Within optB88-vdW//r2SCAN+rVV10, (1-ethyl-1,4-cyclohexadiene)(ethylbenzene)ruthenium adsorbed on a full inhibitor layer of butanethiol (bound by BuSH → C4H9S* + ½ H2; 5.6 per nm²) on bare TiN(100) (1.78 nm² cell) (remark: not checked against measurements; the reference layer relaxed to a lower form) is found to have a molecular adsorption energy (negative if bound) of -0.72 eV.

HfCl4 adsorbed on a full inhibitor layer of butyl(dimethylamino)dimethylsilane (bound by SiMe2(nBu)(NMe2) + H* → SiC6H15* + C2H7N; 2.1 per nm²), less one molecule per cell, on amorphous SiO2 with 4.1 OH per nm² (1.45 nm² cell) was studied in ωB97M-V//r2SCAN+rVV10 (remark: not checked against measurements; one patch of a glass that a learned potential made; the slab has a lower form), where its molecular adsorption energy (negative if bound) equals -1.02 eV.

H2 adsorbed on a full inhibitor layer of chlorotrimethylsilane (bound by SiMe3Cl + H* → SiC3H9* + HCl; 2.7 per nm²) on amorphous Al2O3 with 7.2 OH per nm² (1.11 nm² cell) was studied in rev-vdW-DF2//r2SCAN+rVV10 (remark: r2SCAN+rVV10 missed its lab check on layers' densities and losses; one patch of a glass that a learned potential made; the slab has a lower form), where its molecular adsorption energy (negative if bound) equals -0.09 eV.

Within r2SCAN+rVV10, tricarbonyl(trimethylenemethane)ruthenium adsorbed on a full inhibitor layer of butylamine (bound by BuNH2 → C4H11N*; 1.7 per nm²), less one molecule per cell, on amorphous Si3N4 with 4.3 NH2 and 4.3 NH per nm² (1.16 nm² cell) (remark: not checked against measurements; one patch of a glass that a learned potential made; the slab has a lower form) is found to have a molecular adsorption energy (negative if bound) of -0.73 eV.

Within ωB97M-V//r2SCAN+rVV10, bis(ethylcyclopentadienyl)ruthenium adsorbed on a full inhibitor layer of ethanol (bound by EtOH + OH* → C2H5O* + H2O; 4.7 per nm²), less one molecule per cell, on amorphous Ta2O5 with 4.7×10¹⁴ OH/cm² (1.27 nm² surface unit cell) (remark: not checked against measurements; one patch of a glass that a learned potential made; the slab has a lower form) is found to have a molecular adsorption energy (negative if bound) of -0.99 eV.

Within RPBE//r2SCAN+rVV10, dicarbonyl(methylcyclopentadienyl)(nitrosyl)molybdenum adsorbed on bare Ru(0001) (1.01 nm² cell) (remark: not checked against measurements) is found to have a molecular adsorption energy (negative if bound) of -1.59 eV.

HfCl4 adsorbed on a full inhibitor layer of methanesulfonic acid (bound by MeSO3H → CH3SO3* + ½ H2; 6.1 per nm²) on bare tungsten(110) (1.48 nm² surface unit cell) was studied in r2SCAN+rVV10 (remark: not checked against measurements), where its molecular adsorption energy (negative if bound) equals -1.10 eV.

HfCl4 adsorbed on a full inhibitor layer of aniline (bound by aniline → C6H6N* + ½ H2; 3.9 per nm²) on bare copper(100) (1.01 nm² surface unit cell) was studied in optB88-vdW//r2SCAN+rVV10 (remark: not checked against measurements), where its molecular adsorption energy (negative if bound) equals -0.74 eV.

Within r2SCAN+rVV10, tricarbonyl(trimethylenemethane)ruthenium adsorbed on a full inhibitor layer of aniline (bound by aniline → C6H6N* + ½ H2; 2.6 per nm²), less one molecule per cell, on bare molybdenum(110) (1.54 nm² surface unit cell) (remark: not checked against measurements; the adsorbed molecule has taken so much charge that it has all but reacted) is found to have a molecular adsorption energy (negative if bound) of -5.31 eV.

Within ωB97M-V//r2SCAN+rVV10, dichlorobis(cyclopentadienyl)hafnium adsorbed on a full inhibitor layer of bis(dimethylamino)dimethylsilane (bound by SiMe2(NMe2)2 + H* → SiC4H12N* + C2H7N; 1.7 per nm²) on amorphous HfO2 with 6.7×10¹⁴ OH/cm² (1.19 nm² surface unit cell) (remark: not checked against measurements; one patch of a glass that a learned potential made) is found to have a molecular adsorption energy (negative if bound) of -0.79 eV.

Within r2SCAN+rVV10, tricarbonyl(cycloheptatriene)molybdenum adsorbed on amorphous TiO2 with 4.1×10¹⁴ OH/cm² (1.46 nm² surface unit cell) (remark: not checked against measurements; one patch of a glass that a learned potential made) is found to have a molecular adsorption energy (negative if bound) of -1.10 eV.